First-principles data

Crystal & Symmetry & Case & Method & Result \\
\hline
cassiterite (SnO₂) & - & substitutional In impurity at the Sn site, +1 charge state, total spin 1, close to C2v & r2SCAN on HSE06 geometries & net spin on all the In atoms -0.01 electrons; net spin on all the O atoms 2.06 electrons; net spin on all the Sn atoms -0.05 electrons \\
bixbyite In2O3 & Ia-3 & N on O's site next to Zn on In's site, charge +1, spin 1/2, on the In site with 6 O at a mean 2.19 Å, about C1 symmetry & PBEsol on HSE06 geometries & net spin on all the In atoms 0.01 electrons; net spin on all the N atoms 0.60 electrons; net spin on all the O atoms 0.36 electrons; net spin on all the Zn atoms 0.03 electrons \\